Calculated properties

When the band of the antisymmetric Mo-Cl stretch of Cl bonded to Mo (mixed with the skeletal bend at Mo bonded to two Cl, N and two O; one mode per cell) at the reacting site after the step O-MoOCl3* + NH3 → O-MoOCl2(NH2)* + HCl (earlier: MoOCl4 binds at O-H and loses Cl as HCl) on α-cristobalite SiO2(101) with 4.9 single silanols per nm² (1.6 nm² cell) is calculated with rev-vdW-DF2 (remark: not checked against measurements; the product may have lower forms; less sure, as it couples to atoms that were held), the IR intensity per cell from the dynamic dipole normal to the surface is 0.0 km/mol.